the aqueous equilibrium C6H10NO6⁺ ⇌ C6H9NO6 + H⁺, ligand, in any protonation state: nitrilotriacetate | r2SCAN-D4/SMD//B3LYP-D4 with no outer waters and a literature proton hydration energy (remark: the same calculation in ωB97M-V/SMD missed its lab check; the method's mean absolute error on like measurements is 3.4 log units) | pK_a at 25 °C 0.6